Simulation summary

Formula & Symmetry & Functional & Bulk elastic modulus [GPa] \\
\hline
Os₂GdCP & Cmcm & r2SCAN meta-GGA & 226 \\